First-principles data

clean Al(111), surface Al atom (bonded to 4 Al, and to C of the adsorbate; 0.4 Å above the adsorbate-free surface's top heavy atom; one of 2 alike) beside the adsorbed product of the step Et* → CH2=CH2* + H* (earlier: Et is adsorbed alone), 0.91 nm⁻² coverage | r²SCAN ΔSCF on r²SCAN+rVV10 geometries (remark: its lab check passed, but had no case like this; the product may have lower forms) | E$_{B}$(Al 2p3/2) (E$_{F}$ = 0, calibrated to one experimental line): 72.61 eV | ΔBE(Al 2p3/2) vs. the substrate peak: -0.04 eV | Al 2p3/2 XPS shift due to initial-state effects, measured from the substrate's own peak: -0.20 eV | screening component of the substrate-referenced aluminum 2p3/2 binding-energy shift: 0.16 eV